Simulation summary

At the WC level, CoNi5Si6 in Pmm2, No. 25 shows a formation enthalpy of -0.54 eV per atom.
According to OFR2, KAuTeSe2 in C2/c, No. 15 has a formation enthalpy of -0.47 eV per atom.
At the DFT (LDA) level, ScTiRu in Pmmm, No. 47 (remark: doubtful: it includes the strain energy of another functional's geometry) shows a formation enthalpy of -0.36 eV per atom.
At the DFT-PBEsol level, Bi2Te3 in R-3c, No. 167 shows a formation enthalpy of -0.11 eV per atom. Measurements on Bi2Te3 (rhombohedral, R-3m) find a formation enthalpy of -18.7 kcal/mol (298 K).
At the RPA@r2SCAN level, GaNbO4 in Cmmm, No. 65 shows a formation enthalpy of -2.46 eV per atom.
At the r2SCAN+rVV10 level, BaPtGe2 in R-3m, No. 166 shows a formation enthalpy of -0.77 eV per atom.
According to DFT-PBEsol, Hg3Be4S3Te4 in R3m, No. 160 has a formation enthalpy of -0.27 eV per atom.
At the DFT-PBEsol level, HfTa2NbC3 in R3m, No. 160 shows a formation enthalpy of -0.67 eV per atom.
At the DFT-r2SCAN level, Ba2Pt6Si in C2/m shows a formation enthalpy of -0.65 eV per atom.
At the MS0 level, Mn3Se4 in P6_3/m, No. 176 (FM state) (remark: doubtful: it includes the strain energy of another functional's geometry) shows a formation enthalpy of -0.60 eV per atom.
According to BEEF-vdW, Mg2Pt4AlGa3 in C2, No. 5 (remark: doubtful: it includes the strain energy of another functional's geometry) has a formation enthalpy of -0.67 eV per atom.
At the DFT-r2SCAN level, CrIn12 in Im-3, No. 204 (remark: not the ground state) shows a formation enthalpy of 0.02 eV per atom.
At the PET-OMat-S (machine-learned potential) level, Pt8Sn in I4/mmm shows a formation enthalpy of -0.16 eV per atom.
According to DFT-HSE06, NbMoCo in Cm, No. 8 (Cm ordered phase) (remark: doubtful: it includes the strain energy of another functional's geometry) has a formation enthalpy of 0.43 eV per atom.
At the DFT-PBEsol level, CdZn3S3Se in P3m1, No. 156 shows a formation enthalpy of -0.69 eV per atom.
According to DFT (LDA), Sc4AsS4 in I4/m, No. 87 (remark: doubtful: it includes the strain energy of another functional's geometry) has a formation enthalpy of -1.93 eV per atom.
At the DFT-HSE06 level, InBi in P4_2/mnm, No. 136 shows a formation enthalpy of -0.01 eV per atom.
According to SCAN+rVV10, AuS2Cl in C222_1, No. 20 has a formation enthalpy of -0.26 eV per atom.
According to DFT (LDA), ZrNbTa2Ge2 in P4mm, No. 99 (remark: doubtful: it includes the strain energy of another functional's geometry) has a formation enthalpy of -0.51 eV per atom.
According to DFT-r2SCAN, ordered Mg0.5Zn0.5O in R3m, No. 160 has a formation enthalpy of -2.23 eV per atom.
According to DFT-PBEsol, Cu2HgGeSe2Te2 in P1 has a formation enthalpy of -0.13 eV per atom.
According to DFT-PBEsol, Al2SbAsS6Se2 in P1 has a formation enthalpy of -0.38 eV per atom.
According to r2SCAN+rVV10, CdGeO2 in Cm, No. 8 has a formation enthalpy of -1.27 eV per atom.
At the DFT-PBEsol level, GaAl6Sb4As3 in R3m, No. 160 shows a formation enthalpy of -0.21 eV per atom.